{"compound": "Rh2Pt", "space_group": "P-3m1", "system": "(0001) surface, 6.6 Å film", "method": "TM", "calculated band gap [eV]": 0.00}